DFT results

alpha-bismuth oxide, -1% axial strain in the [100] direction / GGA-PBEsol (remark: doubtful) / electron effective mass 1.08 m0
In2SnBr2I4 (C2/m, No. 12) / r²SCAN / electron effective mass 0.31 m0
PbFBr (Cmcm, No. 63) / rVV10 / electron effective mass 0.36 m0
BaHfSb2O8 (C2/m, No. 12), ε_biax = +1.5% in the (001) plane, all other strains zero / HSE / electron effective mass 0.47 m0
P4SeO7 (P-1, No. 2), at 6 GPa / rev-vdW-DF2 / electron effective mass 0.77 m0
dimorphite (tetraarsenic trisulfide), +0.5% (001) biaxial strain / mBEEF / electron effective mass 1.28 m0
Sb2MoO6 (Aea2, No. 41) / r²SCAN (remark: doubtful) / electron effective mass 0.85 m0
KBaTeF (P4/nmm, No. 129) / LMBJ / electron effective mass 0.67 m0
InGa2TeSe2, sheet, +3% uniaxial strain in its plane, at right angles to a shortest lattice vector / LDA / electron effective mass 0.15 m0
SbOBr (P4/nmm), +3% biaxial strain in the (001) plane / OFR2 / electron effective mass 0.34 m0
KZnSbBr2Cl4 (C2, No. 5) / r²SCAN (remark: doubtful) / electron effective mass 1.23 m0
lithium aluminum selenide (LiAlSe2) (R3m, No. 160) / r²SCAN / electron effective mass 0.21 m0
chlorotrifluoromethane (CClF3) (Cmc2_1, No. 36), at 3 GPa / HSE06+D3 (remark: doubtful) / electron effective mass 1.97 m0
AgBiTe (C2/c, No. 15) / HSE / electron effective mass 0.20 m0
barium dititanate (BaTi2O5) (Pnma, No. 62) / GGA-PBEsol / electron effective mass 1.81 m0
zinc-blende magnesium selenide, +1.12% [001]/[110] shear strain / GGA-PBEsol / electron effective mass 0.18 m0